Computed values

| crystal | symmetry | functional | magnetic moment [μB per atom] |
|---|---|---|---|
| Ca2HgBr6 | P-31m, no. 162 | GGA-PBE | 0.00 |
| KLi2Sb | Pmmn, no. 59 | HSE | 0.00 |
| Ac2GeI2 | R-3m, no. 166 | r2SCAN+rVV10 | 0.00 |
| GaGe2Te | R3m | r2SCAN+D4 | 0.00 |
| ZnIn2SiP4 | I-42m, no. 121 | r²SCAN | 0.00 |
| KNa4I4Cl | I4/m, no. 87 | r2SCAN+rVV10 | 0.00 |
| PdAsS | P213, no. 198 | GGA-PBEsol | 0.00 |
| AcTeSe | P4/nmm, no. 129 | r2SCAN+rVV10 | 0.00 |